DFT results

The point defect Ta_Cu in Cu (space group Fm-3m, no. 225) (on 1 of 27 sublattice sites) was studied in HSE06, where its density of states within about 0.4 eV of the Fermi level equals 0.351 states/eV per atom. Within HSE06, the NiPd5(10-10) surface (space group R32, no. 155) (6.7 Å thick film) is found to have a work function of 4.56 eV.